Simulation summary

## cubic ordered Zr$_{0.75}$Ti$_{0.25}$O$_{2}$ (P$\bar{4}$3m), under 5 GPa
G0W0+BSE results
lowest direct exciton binding energy: 0.574 eV
lowest bright exciton energy: 4.904 eV
refractive index at λ = 589 nm from the Bethe–Salpeter equation: 2.331

## Na2La2BiCl5 (I4/mmm)
r²SCAN+D3(BJ) results
calculated VBM–CBM gap: 0.3 eV

## Fe8Au (Immm), no spin
DFT (LDA) results
remark: doubtful: the cells may differ in a second way, such as a distortion that only some of them made, so their differences needn't come from the stated change
density of states within about 0.4 eV of the Fermi energy: 1.514 states/eV per atom

## monoclinic ordered Cd$_{0.125}$Hg$_{0.375}$Mg$_{0.5}$S$_{0.25}$Se$_{0.75}$ (Cm), under uniaxial strain of -2% in the [010] direction
GW (G0W0 from r²SCAN) results
calculated VBM–CBM gap: 1.1 eV